First-principles data

With RPBE molecular dynamics, we obtain for one impact of a neutral 25 eV Kr atom on (2×1)-reconstructed silicon (100) surface with one chlorine atom bonded to each dimer atom (incident along the surface normal, aim point 0.1 Å from the topmost Si, trajectory 0.75 Å from Cl (1.9 Å above the top) and 0.10 Å from a top Si, T = 0 K) (remark: not checked against measurements; one trajectory, not a mean) an exit energy of the reflected Kr of 1.49 eV and a final-to-initial energy ratio of scattered Kr of 5.9 %.